Calculated properties

amorphous SiO₂ with 4.1 OH/nm², band of the rock of CH3 bonded to N (mixed with the umbrella of CH3 bonded to Si; the highest in wavenumber of 4 such; one mode per cell) at the reacting site before the step O-H* + O-SiMe2(NMe2)* → (O)2SiMe2* + HNMe2 (earlier: SiMe2(NMe2)2 binds at O-H and loses NMe2 as HNMe2), cell area 1.5 nm² | rev-vdW-DF2 (remark: such values missed their lab check in r2SCAN+rVV10; one small patch, and a learned potential made the glass) | harmonic wavenumber: 1249 cm-1